Computed values

Calculations on a surface Hf atom (bonded to 6 O, and to I of the adsorbate; 1.9 Å below the adsorbate-free surface's top heavy atom; one of 2 alike) beside the adsorbed product of the step O-H* + HfI4 → O-HfI3* + HI on hydroxylated (-111) face of monoclinic-phase HfO2 bearing 2.3 terminal and 2.3 bridging OH groups per square nanometer (adsorbate coverage of 0.76 per nm²) with r2SCAN ΔSCF on r2SCAN+rVV10 geometries (remark: its lab check passed, but had no case like this; the product may have lower forms; less sure for a transition metal in a compound) yield a core-level Hf 4f7/2 binding-energy shift (relative to the substrate's own line) of 0.03 eV, an initial-state part of the Hf 4f7/2 shift (relative to the substrate's own line) of 0.09 eV and a final-state (screening) part of the Hf 4f7/2 shift (relative to the substrate's own line) of -0.06 eV.